First-principles data

PBEsol gives AlB2-type VB2 a DOS near E_F (about ±0.2 eV) of 0.395 states/eV per atom, a mean Fermi speed of 5.000 10⁵ m/s, a G_VRH of 256.9 GPa, an E_Hill of 599.4 GPa, an elastic stiffness coefficient c11 of 713.4 GPa and an elastic stiffness coefficient c12 of 125.6 GPa. As measured, it has a Young's modulus of 510 GPa. PET-OMAD-S (machine-learned potential) predicts that Pb2MoWO8 (lead molybdenum tungsten oxide) (space group I-4) has a compression modulus of 70 GPa.